Calculated properties

According to r2SCAN, Ta4Fe3Co3Si2 (space group P-6m2) has a mean atomic volume of 12.8 Å³ per atom.
At the r2SCAN level, Nb2SiO5 (space group P-1) shows a mean atomic volume of 11.9 Å³ per atom.
At the r2SCAN+rVV10 level, SrNb2O5 (space group P2_1) shows a mean atomic volume of 13.3 Å³ per atom.
At the r2SCAN level, Co7Si (space group Fmm2) shows a mean atomic volume of 10.6 Å³ per atom.
At the r2SCAN+rVV10 level, Zn3CoTe5 (space group P2_1) shows a mean atomic volume of 26.6 Å³ per atom.
According to r2SCAN, Rb2CuVO4 (space group C2/c) has a mean atomic volume of 19.9 Å³ per atom.
At the r2SCAN level, Au2Ga2SiO4 (space group P3) shows a mean atomic volume of 14.3 Å³ per atom.
At the r2SCAN level, Mn2Pd3S6 (space group R-3m) shows a mean atomic volume of 21.3 Å³ per atom.